DFT results

## gaseous BiS, name: bismuth monosulfide
ωB97X-D3(BJ) results
Bi–S distance: 2.262 Å